{"formula": "GaN (wurtzite), Mg content 16.7% and Hf content 16.7% of cation sites", "case": "(0001) film, in-plane biaxial strain 0%, a single quasi-random Ga32Mg8Hf8N48 configuration", "xc": "r²SCAN", "remark": "not checked against measurements", "static dielectric constant perpendicular to c at fixed strain": 10.22, "static dielectric constant along c at fixed strain": 12.34}
{"formula": "wurtzite ZnS with Ca on 8.33% of the cation sites", "case": "stress-free, one quasi-random Zn44Ca4S48 cell", "xc": "r²SCAN+rVV10", "remark": "not checked against measurements", "static dielectric constant perpendicular to c at fixed strain": 8.24, "static dielectric constant along c at fixed strain": 9.10, "ordinary component of the high-frequency dielectric tensor, E ⊥ c": 5.27, "high-frequency relative permittivity ε∞ along c": 5.37}